Crystal; System; Theory; Remark; Removal energy (at the easiest site found, with any ligands taken from the surface) [eV]
HCl/GaN(10-10) (6.1 molecules nm⁻² adsorbed on the clean surface); removal of one surface atom as GaCl3(g), cell area 0.99 nm²; RPBE//r²SCAN+rVV10; "not checked against measurements; an upper bound"; 3.78
otherwise bare amorphous InGaZnO4 slab carrying 6.0 adsorbed HBr per nm²; removal of one surface atom as GaBr3(g), cell area 1.16 nm²; RPBE//r²SCAN+rVV10; "not checked against measurements; a rebuilt layer, which a real surface needn't reach; an upper bound; one patch of a glass that a learned potential made"; 1.48
otherwise bare amorphous HfO2 slab carrying 7.5 adsorbed HBr per nm²; removal of one surface atom as HfBr4(g), cell area 1.20 nm²; RPBE//r²SCAN+rVV10; "not checked against measurements; a rebuilt layer, which a real surface needn't reach; an upper bound; one patch of a glass that a learned potential made"; 0.33
initially clean Cu(111) after adsorption of 1.5 H atoms per nm²; removal of one surface atom as Cu(g), cell area 0.66 nm²; rev-vdW-DF2//r²SCAN+rVV10; "not checked against measurements; an upper bound"; 4.32
4H-SiC(0001), with one H on each top Si atom, after adsorbing 6.1 HCl per nm²; removal of one surface atom as SiHCl2(g), cell area 0.98 nm²; r²SCAN+rVV10; "not checked against measurements; a rebuilt layer, which a real surface needn't reach; an upper bound; on the hexagonally stacked one of this polytype's two terraces"; 2.53
initially bare AlN(10-10), after adsorbing 9.7 HBr per nm²; removal of one surface atom as NH3(g), 0.93 nm² cell; RPBE//r²SCAN+rVV10; "not checked against measurements; a rebuilt layer, which a real surface needn't reach; an upper bound"; 2.64
initially bare α-quartz SiO2(0001), closed by siloxane bridges, after replacing 1.4 O per nm² by 2 F each; removal of one surface atom as SiF4(g), 1.44 nm² cell; r²SCAN+rVV10; "not checked against measurements; an upper bound"; 5.53
Si(111):H, one H on each top Si atom, after substituting Cl for 2.6 H per nm²; removal of one surface atom as SiCl(g), cell area 1.15 nm²; HSE06//r²SCAN+rVV10; "not checked against measurements; an upper bound"; 6.27
initially bare bixbyite In2O3(111), after replacing 6.8 O per nm² by 2 Cl each; removal of one surface atom as InCl3(g), 1.78 nm² cell; RPBE//r²SCAN+rVV10; "not checked against measurements; a rebuilt layer, which a real surface needn't reach; an upper bound"; 0.25
Ru(0001), with a quarter layer of O in hcp hollows (2×2); removal of one surface atom as Ru(g), cell area 1.01 nm²; RPBE//r²SCAN+rVV10; "not checked against measurements; an upper bound"; 6.69
initially bare monoclinic ZrO2(-111), after adsorbing 3.0 HBr per nm²; removal of one surface atom as H2O(g), 1.33 nm² cell; HSE06//r²SCAN+rVV10; "not checked against measurements; a rebuilt layer, which a real surface needn't reach; an upper bound"; 1.05
initially clean Ir(111) after adsorption of 7.9 F atoms per nm²; removal of one surface atom as IrF(g), cell area 0.76 nm²; RPBE//r²SCAN+rVV10; "not checked against measurements; an upper bound"; 6.01
one-layer-thick MoS2 with 8.6 × 10¹⁴ S atoms/cm² each replaced by 2 O; removal of one surface atom as MoO3(g), cell area 1.40 nm²; RPBE//r²SCAN+rVV10; "not checked against measurements; a rebuilt layer, which a real surface needn't reach; an upper bound"; 2.40
initially bare wurtzite ZnO(10-10), after adsorbing 4.5 HF per nm²; removal of one surface atom as ZnF2(g), 1.34 nm² cell; HSE06//r²SCAN+rVV10; "not checked against measurements; a rebuilt layer, which a real surface needn't reach; an upper bound"; 4.00
otherwise bare amorphous Al2O3 slab carrying 14.4 adsorbed HCl per nm²; removal of one surface atom as H2O(g), cell area 1.11 nm²; r²SCAN+rVV10; "not checked against measurements; a rebuilt layer, which a real surface needn't reach; an upper bound; one patch of a glass that a learned potential made"; 1.16
β-Si3N4(0001) precovered with 6.0 F/nm² and 6.0 NH/nm², with 2.7 N/nm² each then replaced by 3 F; removal of one surface atom as SiF4(g), cell area 1.50 nm²; r²SCAN+rVV10; "not checked against measurements; a rebuilt layer, which a real surface needn't reach; an upper bound; this coverage is unstable against its neighbours, or a lower structure was missed"; 2.65